We ran optB88-vdW//rev-vdW-DF2 on the elementary step cyclo-C5* → CCCCC* on the Ru(10-15) surface (ring-C5: a ring of bare carbon atoms) (remark: not checked against measurements) and found that its reaction energy (each species adsorbed separately) is -1.80 eV. We ran rev-vdW-DF2 on cyclo[C(CHCH3)CHCHCHCHCH](ads) + O(ads) → cyclo[C(CHCH2)CHCHCHCHCH](ads) + OH(ads) on Mo(110) (remark: not checked against measurements) and found that its reaction energy (each species adsorbed separately) is 0.42 eV.